First-principles data

bare monoclinic ZrO2(-111), surface Zr atom (bonded to 6 O, and to O of the adsorbate; 1.3 Å below the adsorbate-free surface's top heavy atom; one of 3 alike) beside intact adsorbed Si(OEt)4, coverage 0.75 per nm² by HSE06 ΔSCF on r2SCAN+rVV10 geometries (remark: its lab check passed, but had no case like this; less sure for a transition metal in a compound) → core-level Zr 3d5/2 binding-energy shift (relative to the substrate's own line) 0.20 eV